First-principles data

Within LAK on r2SCAN geometries, an O atom (bonded to 3 Ga; to 3 Ga and 1 Zn without the defect; 2.98 Å from the defect) at interstitial H (charge -1; as H on metal; nearest metals Zn at 1.7 Å, In at 1.9 Å, Ga at 3.1 Å, Ga at 3.4 Å and Zn at 3.4 Å) in low-density amorphous InGaZnO₄ (5.53 g/cm³) (remark: such values missed their lab check; a learned potential made the glass; usually not the lowest form at this charge) is found to have a ¹⁷O C_Q of 4.45 MHz.